WC gives NaAuTe2 in C2/m, no. 12 (remark: doubtful: it relaxed to a cell whose proportions differ from the given one's by over 8%) a density of states within about 0.2 eV of the Fermi energy of 0.228 states/eV per atom and an average electron speed at the Fermi level of 7.410 10⁵ m/s.
AM05 gives In2SnS in Pmn21 (on the lattice of In2SnSe) a density of states within about 0.2 eV of the Fermi energy of 0.135 states/eV per atom.
HSE06 predicts that CsBe4Sb3 in P4/mmm, no. 123 (on the lattice of CsBe4As3) has a density of states within about 0.2 eV of the Fermi energy of 0.022 states/eV per atom.
r²SCAN gives GdYSb2 in R-3m, no. 166 a density of states within about 0.2 eV of the Fermi energy of 0.117 states/eV per atom, an electron spin polarization in an energy window around E_F of 12.69 % and a max. atomic spin moment m_s of 6.809 μ_B.
MS-PBEl predicts that TaCoPt2Al4 in P4/mmm, no. 123 (on the lattice of TaCoNi2Al4) has a density of states within about 0.2 eV of the Fermi energy of 0.365 states/eV per atom, an electron spin polarization in an energy window around E_F of 2.24 % and a max. atomic spin moment m_s of 0.737 μ_B.
LDA predicts that WMoIrCu in Pmm2, no. 25 (at 5 GPa) has a density of states within about 0.2 eV of the Fermi energy of 0.673 states/eV per atom and an average electron speed at the Fermi level of 4.123 10⁵ m/s.
vdW-DF-cx predicts that Zr4RhFe in I422, no. 97 has a density of states within about 0.2 eV of the Fermi energy of 1.009 states/eV per atom.
r²SCAN+SOC gives HfZr3Sb2As2 in P3m1, no. 156 (remark: doubtful) a density of states within about 0.2 eV of the Fermi energy of 0.247 states/eV per atom.
HSE06 predicts that hexagonal palladium silicide (+2% biaxial strain in the (10-10) plane) has a density of states within about 0.2 eV of the Fermi energy of 0.169 states/eV per atom, an energy difference ΔE with respect to the unstrained lattice of 5.232 meV per atom and an average in-plane normal stress (+ tensile, − compressive) of 2.722 GPa.
r²SCAN predicts that MnPt4CoNi3 in Imm2, no. 44 has a density of states within about 0.2 eV of the Fermi energy of 0.794 states/eV per atom, an electron spin polarization in an energy window around E_F of -39.53 % and a max. atomic spin moment m_s of 3.811 μ_B.
HSE06 gives CdScAu in P-62m, no. 189 (on the lattice of MgScAu) a density of states within about 0.2 eV of the Fermi energy of 0.617 states/eV per atom.
HSE06 gives ScPt2Ga in Cmcm, no. 63 a density of states within about 0.2 eV of the Fermi energy of 0.326 states/eV per atom.
WC gives Sc3CoGa3Ge2 in P-62m, no. 189 a density of states within about 0.2 eV of the Fermi energy of 0.317 states/eV per atom.
LDA predicts that RbRh3O6 in C2/m, no. 12 has a density of states within about 0.2 eV of the Fermi energy of 0.807 states/eV per atom.
GGA-PBEsol predicts that CoPdNi4 in C2/m (+3% uniaxial strain along [100]) has a density of states within about 0.2 eV of the Fermi energy of 1.367 states/eV per atom, an electron spin polarization in an energy window around E_F of -76.53 %, a max. atomic spin moment m_s of 1.848 μ_B, an energy difference ΔE with respect to the unstrained lattice of 5.350 meV per atom and an axial stress under uniaxial loading (tensile positive) of 5.357 GPa.
r²SCAN predicts that Hf4CoCu3 in Pmm2 has a density of states within about 0.2 eV of the Fermi energy of 0.870 states/eV per atom.
GGA-PBEsol predicts that Fe3Pd3Co2 in Pmmm has a density of states within about 0.2 eV of the Fermi energy of 0.866 states/eV per atom, an electron spin polarization in an energy window around E_F of -64.55 %, a max. atomic spin moment m_s of 2.984 μ_B, a MAE per atom (> 0 for easy axis) of 0.031 meV per atom, a MAE per unit volume (positive for easy-axis anisotropy) of 0.393 MJ/m³ and a μ_orb of the most magnetic element of 0.060 μ_B.
r²SCAN+D3(BJ) gives Hf2TaTe6 in C2/m, no. 12 a density of states within about 0.2 eV of the Fermi energy of 0.414 states/eV per atom, a Voigt–Reuss–Hill shear modulus of 16.69 GPa, a VRH Young's modulus of 41.85 GPa and a Poisson's ratio (Hill) of 0.254.
GGA-PBEsol gives SrPtPb in P-6m2, no. 187 a density of states within about 0.2 eV of the Fermi energy of 0.530 states/eV per atom, an average electron speed at the Fermi level of 6.271 10⁵ m/s and an energy per atom referenced to the P213 structure of -19.12 meV per atom.
vdW-DF predicts that PtCu3 in Pm-3m, no. 221 (+2% biaxial strain in the (110) plane, other dimensions held) has a density of states within about 0.2 eV of the Fermi energy of 0.384 states/eV per atom.
GGA-PBEsol gives Mn2CoPt2Pd3 in Amm2, no. 38 (at 10 GPa) a density of states within about 0.2 eV of the Fermi energy of 1.102 states/eV per atom, an electron spin polarization in an energy window around E_F of 14.77 % and a max. atomic spin moment m_s of 3.458 μ_B.
BEEF-vdW predicts that GdZn2Ge2 in I4/mmm, no. 139 has a density of states within about 0.2 eV of the Fermi energy of 0.399 states/eV per atom, an electron spin polarization in an energy window around E_F of -22.16 % and a max. atomic spin moment m_s of 6.708 μ_B.
HSE06 gives Fe2Pd3Ni3 in Pmmm, no. 47 (-3% biaxial strain in the (001) plane, other dimensions held) a density of states within about 0.2 eV of the Fermi energy of 0.241 states/eV per atom, an electron spin polarization in an energy window around E_F of -17.89 % and a max. atomic spin moment m_s of 3.598 μ_B.
r²SCAN+SOC gives Hf4Zr2FeAs2 in Amm2 (-3% uniaxial strain along [010]) a density of states within about 0.2 eV of the Fermi energy of 0.843 states/eV per atom.